formula & space group & functional & result \\
\hline
In$_{5}$Ga$_{2}$Bi$_{2}$ & Cmce & r²SCAN+rVV10 & number of electrons in occupied 5s states per In atom 1.3; occupied In 5s band center relative to the Fermi level -4.54 eV; number of electrons in occupied 5p states per In atom 1.6; number of electrons in occupied 4s states per Ga atom 1.2; occupied Ga 4s band center relative to the Fermi level -5.87 eV; number of electrons in occupied 4p states per Ga atom 2.1 \\
MgTiPt & P-3m1 & r2SCAN & number of electrons in occupied 3d states per Ti atom 3.0; occupied Ti 3d band center relative to the Fermi level -2.03 eV; number of electrons in occupied 5d states per Pt atom 9.0; occupied Pt 5d band center relative to the Fermi level -3.94 eV \\
HfZr$_{2}$Cu$_{3}$Al$_{3}$ & Amm2 & r2SCAN & number of electrons in occupied 3p states per Al atom 2.6; occupied Al 3p band center relative to the Fermi level -3.18 eV \\
Ta3Nb2W & Imma & r2SCAN & number of electrons in occupied 5d states per Ta atom 4.0; occupied Ta 5d band center relative to the Fermi level -1.80 eV; number of electrons in occupied 4d states per Nb atom 4.3; occupied Nb 4d band center relative to the Fermi level -1.73 eV; number of electrons in occupied 5d states per W atom 5.0; occupied W 5d band center relative to the Fermi level -1.98 eV \\
C$_{4}$H$_{8}$N$_{2}$O$_{2}$ & Pbca & r²SCAN+rVV10 & number of electrons in occupied 2p states per C atom 2.6; centre of gravity of the occupied C 2p states with respect to the top of the valence band -5.54 eV; number of electrons in occupied 1s states per H atom 0.7; centre of gravity of the occupied H 1s states with respect to the top of the valence band -5.98 eV; number of electrons in occupied 2p states per O atom 4.7; centre of gravity of the occupied O 2p states with respect to the top of the valence band -3.00 eV \\
Ba3PdAg2 & Pnma & r2SCAN & number of electrons in occupied 5p states per Ba atom 6.0; occupied Ba 5p band center relative to the Fermi level -14.34 eV; number of electrons in occupied 4d states per Pd atom 9.7; occupied Pd 4d band center relative to the Fermi level -2.58 eV; number of electrons in occupied 4d states per Ag atom 9.9; occupied Ag 4d band center relative to the Fermi level -4.87 eV \\
Rb$_{2}$KGeBr$_{5}$ & Cmc2$_{1}$ & r²SCAN+rVV10 & number of electrons in occupied 4p states per Ge atom 1.7; number of electrons in occupied 4p states per Br atom 5.6; centre of gravity of the occupied Br 4p states with respect to the top of the valence band -2.30 eV \\
HfZrMnCo & F-43m & r2SCAN & number of electrons in occupied 5d states per Hf atom 3.1; occupied Hf 5d band center relative to the Fermi level -2.18 eV; number of electrons in occupied 4d states per Zr atom 3.2; occupied Zr 4d band center relative to the Fermi level -2.24 eV; number of electrons in occupied 3d states per Mn atom 6.0; occupied Mn 3d band center relative to the Fermi level -1.19 eV \\
Ac$_{2}$Rh & R-3m & r²SCAN+rVV10 & number of electrons in occupied 6d states per Ac atom 2.1; occupied Ac 6d band center relative to the Fermi level -1.94 eV; number of electrons in occupied 5f states per Ac atom 0.3; occupied Ac 5f band center relative to the Fermi level -2.08 eV; number of electrons in occupied 4d states per Rh atom 8.3; occupied Rh 4d band center relative to the Fermi level -2.69 eV \\
Ag$_{2}$CuTeSe$_{4}$ & I-4 & r²SCAN+rVV10 & number of electrons in occupied 5p states per Te atom 3.3; number of electrons in occupied 4p states per Se atom 4.6; occupied Se 4p band center relative to the Fermi level -3.31 eV \\
Sc3Zr3TaN8 & R-3m & r2SCAN & number of electrons in occupied 3d states per Sc atom 1.5; occupied Sc 3d band center relative to the Fermi level -3.89 eV; number of electrons in occupied 4d states per Zr atom 2.2; occupied Zr 4d band center relative to the Fermi level -4.40 eV; number of electrons in occupied 5d states per Ta atom 2.7; occupied Ta 5d band center relative to the Fermi level -5.20 eV \\
Ba$_{5}$Si$_{2}$As & I4/mcm & r2SCAN & number of electrons in occupied 5p states per Ba atom 6.0; occupied Ba 5p band center relative to the Fermi level -14.41 eV; number of electrons in occupied 3p states per Si atom 4.0; occupied Si 3p band center relative to the Fermi level -1.64 eV; number of electrons in occupied 4s states per As atom 1.8; occupied As 4s band center relative to the Fermi level -10.12 eV \\